PET-OMat-S (machine-learned potential) gives HfTiZnIn in P4mm (remark: without LO-TO splitting) a top zone-centre optical mode of 214 cm⁻¹.